formula	case	theory	remark	result
polar orthorhombic (Pca21) HfO2 with La on 6.25% of the cation sites, Gd on 6.25% of the cation sites and compensating vacancies on 3.12% of the O sites	stress-free, one quasi-random Hf28La2Gd2O62 cell	HSE	not checked against measurements; the polar phase is strongly distorted; 4f levels left out	computed band gap (counting any defect levels) 5.4 eV
the gas-phase dissociation AsH2(vinyl) → AsH2 + C2H3	-	PBE0-D3(BJ)//ωB97X-D3(BJ)	not checked against measurements	bond dissociation energy at 0 K 2.99 eV
[Ni(C6H5O7)(H2O)3]⁻(aq)	octahedral, triplet, ligand bound by 1 alcohol OH and 2 carboxyl O, protonated at coordinated alcohol O; ligand, in any protonation state: citrate	ωB97M-V/SMD//B3LYP-D4 with no outer waters	-	HOMO energy -9.549 eV; LUMO energy (may be a diffuse state) 0.666 eV; continuum solvation energy -440.1 kJ/mol; dipole moment (about the center of mass) 22.99 D
an isolated pair of neutral Rh and Hg atoms	lowest electronic state found, head-on collision, by centre-of-mass energy	scalar-relativistic Hartree-Fock	not checked against measurements	distance of closest approach (at 1000 eV) 0.747 Å; distance of closest approach (at 3000 eV) 0.548 Å
the gas-phase dissociation Ga(NH2)3⁺ → Ga(NH2)2⁺ + NH2	-	ωB97M-V//ωB97X-D3(BJ)	not checked against measurements	dissociation energy at 0 K 1.60 eV
the aqueous reaction SiF(NH2)3 + H2O → NH3 + SiF(OH)(NH2)2	undissociated molecules at 1 mol/L in pure water, no explicit solvent	r2SCAN-D4/SMD//B3LYP-D4	checked against only a few measurements	Gibbs energy of reaction at 25 °C -50.7 kJ/mol
amorphous In-Ga-Zn oxide (In:Ga:Zn = 3:1:1)	O atom (bonded to 2 In and 2 Ga at 1.89 to 2.28 Å), defect-free, quenched sample 4	r²SCAN	such values missed their lab check; a learned potential made the glass	quadrupole coupling C_Q of ¹⁷O 1.67 MHz; field-gradient asymmetry η 0.76
amorphous In-Ga-Zn oxide (In:Ga:Zn = 1:3:2)	O atom (bonded to 3 Ga; 2.56 Å from the defect) at interstitial H (charge -1; as H on metal; nearest metals Ga at 1.5 Å, Zn at 2.6 Å, Ga at 3.0 Å, Ga at 3.0 Å and Ga at 3.1 Å)	r²SCAN	such values missed their lab check; a learned potential made the glass; usually not the lowest form at this charge	quadrupole coupling C_Q of ¹⁷O 4.96 MHz; field-gradient asymmetry η 0.60
α-cristobalite SiO2(101) with a single-silanol density of 4.9 nm⁻²	band of the Si-O stretch of OH bonded to Si (mixed with the bend of OH bonded to Si; one mode per cell) at the reacting site after the step Hf-O-H* + SiH3(NiPr2) → Hf-O-SiH3* + HNiPr2 (earlier: HfCl4 binds at O-H and loses Cl as HCl, then H2O replaces the grafted group's Cl with OH, releasing HCl (three times)), simulation cell of 1.6 nm²	rev-vdW-DF2	not checked against measurements; the product may have lower forms	infrared intensity (per cell, field normal to the surface) 19 km/mol
amorphous Si3N4 film surface with NH2 and NH site densities of 4.3 and 4.3 nm⁻², respectively	PH3 adsorbed, supercell area of 1.16 nm²	transition-state theory on rev-vdW-DF2//r2SCAN+rVV10	not checked against measurements; one patch of a glass that a learned potential made; the slab has a lower form	Arrhenius activation energy of molecular desorption (250 °C) 0.20 eV; log10 of the rate constant of molecular desorption in s⁻¹ (150 °C) 12.5; log10 of the rate constant of molecular desorption in s⁻¹ (250 °C) 13.0
single bromine solute atom on a substitutional site 4.5 Å below the (111) surface of palladium	-	RPBE on rescaled rev-vdW-DF2 geometries	the same calculation in rev-vdW-DF2 missed its lab check on pure metals	substitution energy (Br taken from gaseous HBr minus ½ H2, Pd returned to solid Pd) 1.97 eV
gas-phase ion-pair formation e⁻ + CoCl2(NCMe) → CoCl(NCMe)⁺ + Cl⁻ + e⁻	NCMe: acetonitrile	B2GP-PLYP-D3(BJ)//ωB97X-D3(BJ)	not checked against measurements	thermochemical threshold energy at 0 K 7.02 eV
a-Ga2O3	O atom (bonded to 3 Ga at 1.84 to 1.87 Å), quenched structure 4, no defects	HSE06 on r2SCAN geometries	such values missed their lab check; a learned potential made the glass	quadrupole coupling C_Q of ¹⁷O 6.01 MHz
bare Ru(0001)	surface Ru atom (bonded to 9 Ru, and to C of the adsorbate; 0.1 Å above the adsorbate-free surface's top heavy atom; one of 2 alike) beside reacted RuCpEt(CO)2 (split into C8H10ORu (on Ru) and CO (on Ru)), coverage 0.99 per nm²	r2SCAN on r2SCAN+rVV10 geometries	other products may be lower	Bader charge of Ru (ground state) 0.08 e; Bader charge of Ru (with the core hole, counting its charge) -0.22 e
amorphous InGaZnO4	Ga atom (bonded to 5 O; 3.93 Å from the defect) at an O vacancy (charge 0; the missing O was bonded to 2 In and 1 Ga; nearest metals In at 1.4 Å, Ga at 1.7 Å, In at 2.2 Å, Ga at 3.7 Å and Ga at 3.7 Å)	LAK on r2SCAN geometries	such values missed their lab check; a learned potential made the glass	quadrupole coupling C_Q of ⁷¹Ga 15.0 MHz
a regular O atom near the interface of amorphous HfO2 on amorphous InGaZnO4	0.8 Å into the amorphous HfO2 from interface 1, total charge +1, reaction: O-H → H on another O, sought towards the channel's middle	r2SCAN + harmonic transition-state theory	one path at one site in one model; only H's modes are counted; no tunnelling; not checked against measurements	kinetic isotope effect on the forward rate, hydrogen over deuterium (at 125 °C) 3.3; kinetic isotope effect on the forward rate, hydrogen over deuterium (at 400 °C) 2.1